Simulation summary

crystal & space group & case & functional & remark & result & measured \\
\hline
LiMgRhH6 (lithium magnesium rhodium hydride) & F-43m, No. 216 & - & HSE06 & - & computed band gap 3.77 eV & - \\
BaMnSbSe4 & P21/c, No. 14 & - & r²SCAN & - & net magnetic moment 0.00 μB per atom & - \\
Ag26W7O34 (silver tungsten oxide) & C2, No. 5 & - & HSE06 & - & volume 16.3 Å³ per atom & - \\
Cu2NiAlSe4 & I-4 & double counting: fixed, bands: pbesol, kelvin: 600 & PBEsol+DMFT at 600 K with a fixed double counting & - & magnetic ions' share of the states at the poorer edge of the gap by DMFT, taken as 0 if there is no gap or a wide band sets it 0.00 % & - \\
Ca3TeSe2 & Fddd, No. 70 & - & r²SCAN & - & volume 28.2 Å³ per atom & - \\
ZrTe (zirconium telluride) & I41md, No. 109 & (001) facet & r²SCAN & - & surface energy 1.24 J/m² & - \\
CaC2 & C2/m & - & r²SCAN & - & density 2.44 g/cm³; energy above competing phases 95 meV/atom; cohesive energy 5.91 eV/atom & CaC2 (I4/mmm): density = 2.22 g/cm³ (specific gravity) \\
In2Ge2Te5 & P-3m1, No. 164 & - & r²SCAN+rVV10 & - & formation energy -0.21 eV per atom & - \\
CrB6 (chromium boride) & R-3m, No. 166 & - & a learned potential, on a structure that the potential relaxed and DFT didn't & - & volume by a learned potential, on a structure that it relaxed and DFT didn't 7.32 Å³ per atom; formation energy by a learned potential, on a structure that it relaxed and DFT didn't -0.076 eV per atom; energy above rivals by a learned potential, on a structure that it relaxed and DFT didn't 107 meV per atom & - \\
CaMgTe2 & I-42d & - & HSE06 & - & net magnetic moment 0.00 μB per atom & - \\
Fe2O(PO4) & I41md, No. 109 & - & r²SCAN+U & - & lead of the lowest order, collinear or not, over parallel spins 53 meV per magnetic atom & - \\
Fe-Ni-Au compound FeNi2Au & P4/nmm, No. 129 & - & r²SCAN & the magnetic order is undecided & largest atomic moment 3.01 μB; magnetisation 0.97 T; size of the spin polarisation at Fermi level 52 %; lead of parallel spins over the best other order 3 meV per magnetic atom & - \\